Calculated properties

| formula | space group | case | theory | result |
|---|---|---|---|---|
| CaIr4Si2 | P42/mnm | (001) surface, 9.6 Å film | DFT (r2SCAN) | WF 4.62 eV |
| Ru6Co6CuNi3 | Fmm2, No. 42 | - | PET-OMat-S (machine-learned potential) | Voigt–Reuss–Hill shear modulus 97.78 GPa; isotropic Young's modulus in the Voigt–Reuss–Hill (VRH) scheme 251.0 GPa; highest Γ-point phonon frequency of the simulation cell 282.8 1/cm; ΔH_mix relative to Ru3Co3Cu2 (Pmm2) and Ru3Co3Ni2 (Pmm2) 0.171 meV/atom; isotropic Poisson ratio (VRH) 0.283; polycrystalline longitudinal elastic wave velocity vl 5.606 km s⁻¹ |